Formula & Space group & Theory & BTE-calculated LTC along the a axis at room temperature using r2SCAN [W/m·K] & κ$_{ph}$(300 K) parallel to b from the Peierls–Boltzmann equation at the r²SCAN level [W/m·K] & κ$_L$ along c at room temperature (r2SCAN-BTE) [W/m·K] & Λ$_{50}$ at room temperature (phonon BTE, r2SCAN) [nm] & Direction-averaged phonon thermal conductivity of the isotopically pure crystal at room temperature from the Boltzmann transport equation with r2SCAN [W/m·K] & r2SCAN BTE 4ph share of heat-carrying phonon scattering at room temperature [%] \\
\hline
ZnInGaO$_4$ & No. 160 & r2SCAN & 25.31 & 25.31 & 16.74 & 135.3 & 22.94 & 6.0 \\
Mg$_2$CdSe$_3$ & No. 9 & r2SCAN & 6.23 & 5.53 & 6.05 & 140.7 & 6.02 & 14.9 \\